Calculated properties

* TaPbS2 [P63/mmc, #194]: RPBE (remark: doubtful) electronic density of states near the Fermi level (within about 0.4 eV) 0.308 states/eV per atom
* ordered Ta0.5Nb0.5Sb2 [P2/c, #13], superlattice with 2/2 periodicity: DFT-PBEsol electronic density of states near the Fermi level (within about 0.4 eV) 0.224 states/eV per atom
* ZrSnS4 [Cmmm, #65]: DFT-PBEsol electronic density of states near the Fermi level (within about 0.4 eV) 0.122 states/eV per atom
* PdPtGe2 [Pmc21, #26]: WC electronic density of states near the Fermi level (within about 0.4 eV) 0.270 states/eV per atom
* BaSrPt2P2 [P-3m1]: DFT-PBE electronic density of states near the Fermi level (within about 0.4 eV) 0.478 states/eV per atom
* VWFe4Al2 [P4/mmm, #123], superlattice with 1/1 periodicity: DFT (LDA) (remark: doubtful) electronic density of states near the Fermi level (within about 0.4 eV) 0.620 states/eV per atom
* AgCu2Sn [Pmm2, #25]: DFT-PBE electronic density of states near the Fermi level (within about 0.4 eV) 0.268 states/eV per atom
* ZrTiNbN3 [P3m1, #156]: r2SCAN+rVV10 electronic density of states near the Fermi level (within about 0.4 eV) 0.392 states/eV per atom